Calculated properties

* HfPt2S2Se4 (space group P3m1): optB88-vdW calculated minimum vertical band gap 0.890 eV
* Ti2Pt2Ni2InAl (space group P-4m2), uniaxial strain ε = +0.5% along [001]: r2SCAN+rVV10 volume per atom 14.5 Å³/atom
* LiGePSe (space group R3m): HSE calculated energy band gap 0.84 eV
* BiSbNb2O8 (space group P-1): LDA (remark: doubtful: it includes the strain energy of another functional's geometry) E_f -2.39 eV atom⁻¹
* GaAl2As3 (space group P3m1), biaxially strained by +2% in the (10-10) plane, cell otherwise fixed: r²SCAN ⟨dNN⟩ 2.475 Å, minimum first-shell distance around As 2.474 Å, distance from arsenic to the furthest atom in its first coordination sphere 2.502 Å
* BaPH (space group R3m): RPA@r2SCAN E_f -0.88 eV atom⁻¹
* ScTlS2 (space group R-3m): PET-MAD-S 1.6 (machine-learned potential) E_f -1.64 eV atom⁻¹
* ordered In0.5Al0.5Ge (space group P4/mmm): rev-vdW-DF2 E_f 0.15 eV atom⁻¹
* AlSiP (space group P3m1): r²SCAN softest optical mode frequency at q = 0 (negative if unstable) 100.7 cm^-1, lattice thermal conductivity at 300 K, averaged over x, y and z 93.42 W/(m·K), κph(300 K) perpendicular to the c axis 97.04 W/(m·K), c-axis lattice thermal conductivity at 300 K 86.16 W/(m·K), mean phonon thermal conductivity κph at 300 K, excluding phonon-isotope scattering 94.99 W/(m·K)
* rock-salt SrSe (space group Fm-3m), -3.6% biaxial strain in the (001) plane: GGA-PBEsol ΔE vs. the undeformed cell 33.17 meV per atom, ⟨σ∥⟩ (tension positive) -5.409 GPa
* YAuSO (space group Cm): r²SCAN volume per atom 20.6 Å³/atom
* LuOs2Si2 (space group I4/mmm): GGA-PBEsol volume per atom 16.1 Å³/atom
* Al3SbSe2 (space group Immm), 0.5 GPa: r²SCAN mean density of states in a window of roughly ±0.2 eV centred on EF 0.274 states/eV per atom
* VAuGa (space group P-62m): r²SCAN (remark: not the ground state) mean density of states in a window of roughly ±0.2 eV centred on EF 0.741 states/eV per atom, DOS spin polarization near EF 72.87 %, maximum local spin moment 2.347 Bohr magnetons
* C15b Laves phase MgCu4Sn, +2% (001) biaxial strain: r2SCAN+rVV10 volume per atom 14.4 Å³/atom
* Ga4AlAs3Sb2 (space group R3m): HISS volume per atom 24.8 Å³/atom
* SiO2 (space group I-4): r²SCAN E_f -3.01 eV atom⁻¹; vs measured: SiO2 (α-quartz, P3121): formation enthalpy = -911 kJ/mol (298 K)
* ordered Sn0.125Ge0.25Si0.625 (space group R3m): GGA-PBEsol volume per atom 22.3 Å³/atom
* Ta3ZrW2C3 (space group P3m1): PET-OMat-S (machine-learned potential) volume per atom 13.9 Å³/atom
* AgCuIn2Te4 (space group I-42m), -2% (001) biaxial strain: r²SCAN (remark: without LO-TO splitting) highest optical phonon frequency at Γ 181 cm^-1
* YCo2GeAs (space group Fmm2): r²SCAN net magnetic moment μ 0.32 μB/atom
* VMo2Mn (space group F-43m): vdW-DF3-opt2 modulus of rigidity (Hill average) 117.1 GPa, VRH Young's modulus 304.7 GPa, elastic stiffness constant C11 469.6 GPa, elastic stiffness constant C12 147.6 GPa, elastic stiffness constant C44 94.49 GPa, Poisson's ratio from the Hill-averaged bulk and shear moduli 0.301
* NiCuIn4 (space group P4/mmm), 3 GPa: r2SCAN+SOC mean density of states in a window of roughly ±0.2 eV centred on EF 0.330 states/eV per atom
* KNaLiAs (space group R3m): GGA-PBEsol elastic stiffness constant C44 6.44 GPa, Poisson's ratio from the Hill-averaged bulk and shear moduli 0.224, polycrystalline longitudinal sound velocity 3.820 km/s, polycrystalline shear wave velocity 2.278 km/s, θD from the mean sound velocity 248.4 K